We ran RPBE on r2SCAN+rVV10 geometries on single Mo atom on freestanding 1H-MoTe2 monolayer with one Te vacancy in the top Te layer (remark: the same calculation in r2SCAN+rVV10 missed its lab check) and found that its adsorption energy at the most stable site, relative to the isolated atom (positive = bound) is 4.04 eV, its ETS (through-sheet penetration, free atom = 0) is -1.61 eV, its energy of the lowest-energy site referenced to the adatom on the pristine sheet is -3.46 eV and its ETS for penetration vs. adatom on the pristine sheet is -1.03 eV.
When Na adatom on free-standing 1L 1H-MoSe2 with a MoSe6 nanopore (one Mo and all six Se bonded to it absent) is calculated with r2SCAN+rVV10 (remark: this method missed its lab check; the empty opening is metastable), the adsorption energy at the most stable site, relative to the isolated atom (positive = bound) is 3.04 eV, the ETS (through-sheet penetration, free atom = 0) is -2.68 eV, the energy change on moving one Na atom from the bulk to its most stable site is -1.91 eV, the ETS for penetration vs. bulk Na is -1.55 eV, the energy of the lowest-energy site referenced to the adatom on the pristine sheet is -1.86 eV and the ETS for penetration vs. adatom on the pristine sheet is -1.49 eV.
When single Ga atom on free-standing monolayer 1H-MoSe2 with one Se of the top layer substituted by O is calculated with HSE06+rVV10 on r2SCAN+rVV10 geometries (remark: the same calculation in r2SCAN+rVV10 missed its lab check), the adsorption energy at the most stable site, relative to the isolated atom (positive = bound) is 1.98 eV, the ETS (through-sheet penetration, free atom = 0) is 1.40 eV, the energy of the lowest-energy site referenced to the adatom on the pristine sheet is -0.64 eV and the ETS for penetration vs. adatom on the pristine sheet is 2.74 eV.
When a pair of substitutional aluminum (replacing rhodium) and interstitial nitrogen atoms in Rh in Fm-3m (108-site supercell, 2.08 Å apart, sharing 4 host neighbours, N beside 5 Rh) is calculated with PBEsol on rescaled r2SCAN geometries (remark: not checked against measurements), the Eb (positive if bound) is -0.106 eV.
When the Cu_Ru–Cu_Ru defect pair in Ru in P63/mmc (96-site supercell, 3.78 Å apart, on lattice sites 3.79 Å apart, sharing 4 host neighbours) is calculated with RPBE on rescaled r2SCAN geometries (remark: the same calculation in r2SCAN missed its lab check on indium's pairs in Cu and Ag), the Eb (positive if bound) is 0.010 eV.
We ran HSE06+rVV10 on r2SCAN+rVV10 geometries on single Hf atom on freestanding 1H-MoSe2 monolayer with two adjacent Se column vacancies (four Se atoms missing) (remark: the same calculation in r2SCAN+rVV10 missed its lab check; at its deepest site the atom has taken the place of one Mo, which it pushed off) and found that its adsorption energy at the most stable site, relative to the isolated atom (positive = bound) is 7.53 eV and its energy of the lowest-energy site referenced to the adatom on the pristine sheet is -5.32 eV.
When Si on one Mo site paired with F displaced from the center of a second, vacant Mo site in Mo in Im-3m (108-site supercell, 2.65 Å apart, on lattice sites 2.73 Å apart, sharing no host neighbours, F beside 4 Mo) is calculated with PBEsol on rescaled r2SCAN geometries (remark: the same calculation in r2SCAN missed its lab check on indium's pairs in Cu and Ag; may include binding to the vacancy beside F), the Eb (positive if bound) is 0.328 eV.
When one H atom on suspended 1H-WSe2 monolayer with a closest-spaced top–bottom pair of Se vacancies is calculated with rev-vdW-DF2 on r2SCAN+rVV10 geometries (remark: barely checked against measurements), the Eb (most stable site, vs. free atom, positive when bound) is 2.51 eV and the E_ads(½ H2) at the deepest site is -0.09 eV.
We ran DFT-r2SCAN on a pair of substitutional tungsten (replacing aluminum) and interstitial oxygen atoms in CuAl2 in I4/mcm (θ phase structure, 96-site supercell) (remark: not checked against measurements; the interaction reaches far, so further shells and periodic images may matter) and found that its binding energy (most stable structure identified, positive for attraction and negative for repulsion) is 0.212 eV.
We ran RPBE on r2SCAN+rVV10 geometries on one Sr atom on free-standing monolayer 1H-MoSe2 with O in place of one Se of the upper face (remark: the same calculation in r2SCAN+rVV10 missed its lab check) and found that its adsorption energy at the most stable site, relative to the isolated atom (positive = bound) is 1.18 eV, its ETS (through-sheet penetration, free atom = 0) is 4.14 eV, its energy of the lowest-energy site referenced to the adatom on the pristine sheet is -0.77 eV and its ETS for penetration vs. adatom on the pristine sheet is 4.55 eV.
When one Na atom on free-standing single-layer trigonal-prismatic (1H) MoS2 with one top-face S vacancy, at 6% biaxial tensile strain is calculated with RPBE on r2SCAN+rVV10 geometries (remark: the same calculation in r2SCAN+rVV10 missed its lab check), the adsorption energy at the most stable site, relative to the isolated atom (positive = bound) is 2.34 eV, the ETS (through-sheet penetration, free atom = 0) is 1.34 eV, the energy of the lowest-energy site referenced to the adatom on the pristine sheet is -0.61 eV and the ETS for penetration vs. adatom on the pristine sheet is 3.07 eV.
When one Cl atom on free-standing monolayer 1H-WS2 with one S vacancy in the upper face is calculated with rev-vdW-DF2 on r2SCAN+rVV10 geometries (remark: barely checked against measurements), the Eb (most stable site, vs. free atom, positive when bound) is 2.86 eV, the E_ads(½ Cl2) at the deepest site is -1.44 eV and the energy of the deepest site relative to adsorption on the pristine sheet is -1.90 eV.
We ran HSE06+rVV10 on r2SCAN+rVV10 geometries on single Cd atom on freestanding monolayer 1H-MoSe2 with one Mo and three adjacent Se atoms removed from the upper face (remark: the same calculation in r2SCAN+rVV10 missed its lab check) and found that its adsorption energy at the most stable site, relative to the isolated atom (positive = bound) is 1.48 eV, its ETS (through-sheet penetration, free atom = 0) is -1.23 eV, its energy of the lowest-energy site referenced to the adatom on the pristine sheet is -1.22 eV and its ETS for penetration vs. adatom on the pristine sheet is -0.97 eV.
When single Sr atom on freestanding 1T-ZrS2 monolayer with one S vacancy in the top S layer is calculated with HSE06+rVV10 on r2SCAN+rVV10 geometries (remark: the same calculation in r2SCAN+rVV10 missed its lab check), the adsorption energy at the most stable site, relative to the isolated atom (positive = bound) is 3.48 eV, the ETS (through-sheet penetration, free atom = 0) is 0.08 eV, the energy of the lowest-energy site referenced to the adatom on the pristine sheet is 0.26 eV and the ETS for penetration vs. adatom on the pristine sheet is 3.81 eV.
We ran PBEsol on rescaled r2SCAN geometries on Ru on one Al site paired with F displaced from the center of a second, vacant Al site in Al in Fm-3m (108-site supercell) (remark: the same calculation in r2SCAN missed its lab check on indium's pairs in Cu and Ag; may include binding to the vacancy beside F; may not be converged with the k-mesh) and found that its binding energy (most stable structure identified, positive for attraction and negative for repulsion) is 0.121 eV.
We ran DFT-r2SCAN on a pair of substitutional tantalum (replacing niobium) and interstitial oxygen atoms in Nb in Im-3m (108-site supercell, 2.24 Å apart, sharing 4 host neighbours, O beside 5 Nb) (remark: not checked against measurements) and found that its Eb (positive if bound) is -0.077 eV.